Cu2BeSiTe4 (I-42m), holes by r²SCAN+SOC (remark: The undoped crystal's own electrons and holes change the coefficient by 10 μV/K or more up to 10¹⁸ per cm³ at 300 K, up to 10¹⁹ at 600 K and up to 10²⁰ at 900 K, and the second set's often at heavier doping and lower temperature too. Those values, of which some even have their sign reversed, hang on the gap, and on giving electrons and holes the same relaxation time. r2SCAN usually makes a gap too narrow. HSE06 gives these bands a gap of 0.64 eV) -> maximum PF/τ at 300 K with a Seebeck coefficient of at least 100 μV/K in magnitude 4.7 ×10¹⁰ W/(m K² s), maximum PF/τ at 600 K with a Seebeck coefficient of at least 100 μV/K in magnitude 19 ×10¹⁰ W/(m K² s)
MgHg2Se3 (Imm2), holes by HSE06+SOC -> maximum PF/τ at 300 K with a Seebeck coefficient of at least 100 μV/K in magnitude 7.4 ×10¹⁰ W/(m K² s)
HgInAsSe (R3m), holes by r²SCAN+SOC (remark: The undoped crystal's own electrons and holes change the coefficient by 10 μV/K or more up to 10¹⁹ per cm³ at 300 K, up to 10¹⁹ at 600 K and up to 10²⁰ at 900 K, and the second set's often at heavier doping and lower temperature too. Those values, of which some even have their sign reversed, hang on the gap, and on giving electrons and holes the same relaxation time. r2SCAN can close a real gap) -> maximum PF/τ at 300 K with a Seebeck coefficient of at least 100 μV/K in magnitude 5.0 ×10¹⁰ W/(m K² s), maximum PF/τ at 600 K with a Seebeck coefficient of at least 100 μV/K in magnitude 24 ×10¹⁰ W/(m K² s)
Ti(SeO3)2 (P21/c, no. 14), conduction-band electrons by r²SCAN+SOC -> maximum power factor divided by relaxation time at 300 K 17 ×10¹⁰ W/(m K² s), maximum power factor divided by relaxation time at 600 K 27 ×10¹⁰ W/(m K² s), maximum power factor divided by relaxation time at 900 K 28 ×10¹⁰ W/(m K² s)